A15 Nb3Ir, Zn-for-Ir substitution, 1/8 substitution by PBEsol -> substitution energy 1.65 eV
tantalum chromium gallium carbide (TaCrGaC) in P-3m1, trigonal, Se-for-C substitution (next to 6 Cr), 1/8 substitution by r2SCAN -> substitution energy 2.28 eV